A neutral Ru vacancy defect (12-fold site) in Ru2Si (C2/m) (36-atom cell) was studied in DFT (PBEsol), where its mean density of states in a window of roughly ±0.4 eV centred on E_F equals 0.664 states/eV per atom.